Simulation summary

| formula | space group | functional | V/N [Å3/atom] |
|---|---|---|---|
| CdGaSbTe | R3m, rhombohedral | PET-OMAD-S (machine-learned potential) | 31 |
| Mo3As2P | R32, rhombohedral | r²SCAN | 16 |
| Ca3Hf2SnN6 | C2/m, monoclinic | MS0 | 13 |
| Cd2ZnTe3 | Cc | r²SCAN | 33 |
| Pd2CuIn3 | P4/mmm, tetragonal | HSE06 | 17 |
| Na4Cd4AsP3 | P-43m | PET-MAD-S 1.6 (machine-learned potential) | 22 |
| Mg2Ge2Se2STe3 | Cm, monoclinic | MACE-MPA-0 (machine-learned potential) | 27 |
| CaV2O6 | C2/c, monoclinic | r²SCAN | 16 |